crystal; symmetry; case; functional; remark; work function Φ [eV]
RhPt2Bi4; -; (001)-oriented slab, thickness ≈ 12 Å, indices referred to the ordered cell, Sb substituted for the outermost Bi; HSE06; -; 4.68
Sr2RhGa6 (10-10); P-3m1; 20.8 Å thick film; TM; -; 2.70
PtSSe; -; I substituting for Se (site 3 of 4) in a sheet, 1 in 12; r2SCAN; doubtful; 4.69
Sc5Ir4In (110); P4/mmm; 4.4 Å thick film; r2SCAN; -; 3.66